Task: estimate the r2SCAN result for Sc₆SiS₅ (010) (C2/m) (slab thickness = 16.5 Å).
Answer: mean distance to the nearest neighbour 2.582 Å, distance between the film's outermost nuclei 15.00 Å and shortest distance between two atoms 2.482 Å

Task: estimate the LDA result for Sb substituting for Te (site 2 of 3) in Cd5ZnSe3Te3 (P3m1) (1 in 9) (remark: doubtful: it includes the strain energy of another functional's geometry).
Answer: substitution energy 1.6 eV

Q: What does r2SCAN give for Pb₂Ti₆O (10-10) (P-3m1) (slab thickness = 5.1 Å)?
A: The work function is 4.0 eV.

Q: What does HISS+SOC give for Li₂CsSb (100) (Pmmn) (slab thickness = 19.1 Å)?
A: The computed smallest direct gap is 1.693 eV.

Task: estimate the r²SCAN+SOC result for Cu₃Au₅ (P4/mmm).
Answer: computed band gap 0.0 eV

Q: What does HSE06 give for Clᵢ× in BiCdS₂Cl (C2/m) (supercell of 30 atoms)?
A: The computed widest gap near the Fermi level is 1.851 eV and the computed gap between filled and empty levels is 0.000 eV.

Q: What does SevenNet-0 (machine-learned potential) give for SnPbTeS (Pmmm)?
A: The formation energy is -0.3 eV/atom.

Task: estimate the r2SCAN result for a film, in (101) orientation, of Pd₄Si (approximately 9 Å thick, with Au on the outermost Pd sites).
Answer: work function 4.9 eV